First-principles data

[r2SCAN] beta-W-type Nb3In, Pb at the In position (Pb(In)), on 1 of 8 sublattice sites: ΔE_sub = 0.34 eV
[PET-OMat-S (machine-learned potential)] tetragonal HfFePdAl (I-4m2, no. 119), Ni at the Al position (Ni(Al)), on 1 of 8 sublattice sites: ΔE_sub = 1.23 eV
[LDA] ScNi2 (Fd-3m), Nb substituting for Sc, 1 in 8 (remark: doubtful: it includes the strain energy of another functional's geometry): ΔE_sub = 1.20 eV
[HSE06+D3(BJ)] trigonal ordered Ga0.625Al0.375Te0.375Se0.625 (P3m1, no. 156), P at the Se position (P(Se)) (site 5 of 5), on 1 of 15 sublattice sites (remark: doubtful: it includes the strain energy of another functional's geometry): ΔE_sub = 1.71 eV
[HSE06] orthorhombic RuCo2Ni3Al6 (Pmm2, no. 25), Ga at the Ni position (Ga(Ni)) (next to 8 Al, 5 Ni and 1 Ru), on 1 of 6 sublattice sites (remark: doubtful: it includes the strain energy of another functional's geometry): ΔE_sub = 1.69 eV
[r2SCAN] Sc5InN6 (P2/m), Mg substituting for Sc (site 3 of 3), 1 in 10: ΔE_sub = 3.50 eV
[PBEsol] monoclinic Ba4NiSbO8 (P2/m, no. 10), Lu at the Ba position (Lu(Ba)) (site 2 of 2), on 1 of 8 sublattice sites (remark: doubtful: it relaxed to a cell whose proportions differ from the given one's by over 8%): ΔE_sub = -0.91 eV
[PBEsol] monoclinic K2NaInP2 (C2/c, no. 15), S at the P position (S(P)), on 1 of 8 sublattice sites: ΔE_sub = -0.59 eV
[HSE06] tetragonal ordered Zn2Sn0.5Ge0.5O4 (I-4m2, no. 119), Al at the Zn position (Al(Zn)), on 1 of 8 sublattice sites (remark: doubtful: it includes the strain energy of another functional's geometry): ΔE_sub = -2.42 eV
[PBEsol] orthorhombic GeGa2O4 (Ama2, no. 40), N at the O position (N(O)) (site 1 of 3), on 1 of 24 sublattice sites: ΔE_sub = 4.27 eV
[PBEsol] tetragonal Mn6CoPt (P4/mmm, no. 123), Ni at the Co position (Ni(Co)), on 1 of 4 sublattice sites (remark: doubtful): ΔE_sub = 0.03 eV
[r2SCAN] stannite copper cadmium germanium selenide (I-42m, no. 121), Ga at the Cu position (Ga(Cu)), on 1 of 8 sublattice sites: ΔE_sub = 1.01 eV
[SevenNet-0 (machine-learned potential)] rhombohedral perovskite LaCuO3, Cl at the O position (Cl(O)), on 1 of 24 sublattice sites: ΔE_sub = 1.47 eV
[HSE06] Zr3AlC2 MAX phase (P63/mmc), Hg substituting for Al, 1 in 6: ΔE_sub = 0.36 eV
[r2SCAN] orthorhombic Ta3B4 (Immm, no. 71), vanadium at the Ta position (12-fold site), on 1 of 15 sublattice sites: ΔE_sub = 0.23 eV
[PET-OMat-S (machine-learned potential)] Co3Si (P63/mmc), Ti substituting for Co, 1 in 18: ΔE_sub = -0.93 eV